Sc5PdNi4 (P4/mmm, no. 123), (110) surface, slab thickness = 4.5 Å
functional: GGA-PBEsol
density of electronic states g(E) within roughly 0.2 eV on either side of the Fermi level: 0.793 states/eV per atom

InAlS2 (C2/m)
functional: r²SCAN
density of electronic states g(E) within roughly 0.2 eV on either side of the Fermi level: 0.039 states/eV per atom

ScZrTiAl (P4/nmm, no. 129), (100) surface, slab thickness = 10.4 Å
functional: MS1
density of electronic states g(E) within roughly 0.2 eV on either side of the Fermi level: 1.204 states/eV per atom

GeSiCSn (Pmm2, no. 25)
functional: HSE
density of electronic states g(E) within roughly 0.2 eV on either side of the Fermi level: 0.099 states/eV per atom

CrNiN2 (I-42d, no. 122)
functional: DFT-LDA
density of electronic states g(E) within roughly 0.2 eV on either side of the Fermi level: 0.592 states/eV per atom
spin polarisation near the Fermi level: 11.86 %
largest atomic spin magnetic moment: 0.277 μ_B

VW, (100) surface slab, thickness ≈ 8 Å
functional: r²SCAN
remark: doubtful
density of electronic states g(E) within roughly 0.2 eV on either side of the Fermi level: 0.882 states/eV per atom
spin polarisation near the Fermi level: 39.61 %
largest atomic spin magnetic moment: 1.797 μ_B

Y2TeSe (P63/mmc), (11-20) surface, 6.1 Å film
functional: GGA-PBEsol
density of electronic states g(E) within roughly 0.2 eV on either side of the Fermi level: 0.612 states/eV per atom

CaAuSb (P6_3mc, no. 186)
functional: SG4
density of electronic states g(E) within roughly 0.2 eV on either side of the Fermi level: 0.116 states/eV per atom

Sc4HfAl2 (R-3m), (0001) surface, 21.8 Å film
functional: HSE
density of electronic states g(E) within roughly 0.2 eV on either side of the Fermi level: 0.765 states/eV per atom

Zr2RhAu6 (C2/m), (010) surface, 5.8 Å film
functional: GGA-PBEsol
density of electronic states g(E) within roughly 0.2 eV on either side of the Fermi level: 0.590 states/eV per atom

YbRu2Ge2 (I4/mmm, no. 139), (100) surface, slab thickness = 8.4 Å
functional: DFT-LDA
remark: doubtful
density of electronic states g(E) within roughly 0.2 eV on either side of the Fermi level: 0.621 states/eV per atom

Fe2Co2PtNi (P-3m1, no. 164), (10-10) surface, slab thickness = 14.0 Å
functional: r2SCAN+rVV10
density of electronic states g(E) within roughly 0.2 eV on either side of the Fermi level: 0.488 states/eV per atom
spin polarisation near the Fermi level: -46.15 %
largest atomic spin magnetic moment: 3.295 μ_B

Pd2Ag7 (P-31m, no. 162), (10-10) surface, slab thickness = 4.3 Å
functional: r2SCAN+SOC
remark: doubtful
density of electronic states g(E) within roughly 0.2 eV on either side of the Fermi level: 0.268 states/eV per atom

YbVO4 (I41/amd), (100) surface, 7.0 Å film
functional: DFT-LDA
density of electronic states g(E) within roughly 0.2 eV on either side of the Fermi level: 1.676 states/eV per atom
spin polarisation near the Fermi level: -99.44 %
largest atomic spin magnetic moment: 0.801 μ_B

AgAl8 (I4/mmm, no. 139)
functional: HSE
density of electronic states g(E) within roughly 0.2 eV on either side of the Fermi level: 0.287 states/eV per atom

MgLaPd (P-62m)
functional: r2SCAN+SOC
density of electronic states g(E) within roughly 0.2 eV on either side of the Fermi level: 0.704 states/eV per atom